With r2SCAN+rVV10, we obtain for FrRb₂As (Cmcm, #63) a DOS(EF) (with SOC) of 0.10 per eV per atom.

With r²SCAN, we obtain for NbGe₂ (Fddd, #70) a plasma energy of 3.66 eV, an rms band velocity at the Fermi level of 4.98 ×10⁵ m/s, a ρλ of 20.4 ×10⁻¹⁶ Ω m², a plasma frequency along the direction where it is lowest of 2.71 eV, a maximum plasma frequency of 4.81 eV and a ρ0λ along the best axis of 13.7 ×10⁻¹⁶ Ω m².

Calculations on SrAlCr₂O₈ (Cm, #8) with r2SCAN+U yield an average Bader volume per Sr atom of 17.0 Å^3, an average Bader volume per Al atom of 3.1 Å^3, an average Bader volume per Cr atom of 7.4 Å^3 and an average Bader volume per O atom of 15.8 Å^3.

With r²SCAN, we obtain for Mg₂Al₃VS₈ (R3̄m, #166) an effective mass of conduction electrons within the a–b plane of 8.0 m_e and an electron effective mass along c of 2.2 m_e.